| formula | space group | theory | result |
|---|---|---|---|
| P2PdPtY2 | P-6m2 | r2SCAN | E_form -1.46 eV/atom |
| AgPt2SnSr | I-4m2 | optB88-vdW | volume 22.5 Å^3/atom |